- low-density a-InGaZnO₄ (ρ = 5.24 g/cm³), In atom (bonded to 5 O; to 4 O without the defect; 3.32 Å from the defect) at interstitial H (charge -1; as H on metal; nearest metals Zn at 1.6 Å, In at 2.0 Å, Ga at 2.9 Å, Ga at 3.1 Å and In at 3.3 Å): r2SCAN (remark: not checked against measurements; a learned potential made the glass; usually not the lowest form at this charge; without the cell's charged background, about 0.2 eV higher per unit of positive charge; with the core hole its sign may differ) initial-state contribution to the In 1s binding energy shift from the average over In atoms in the defect-free film -0.01 eV, initial-state In 1s core-level binding energy shift relative to the same atom in the defect-free structure -0.47 eV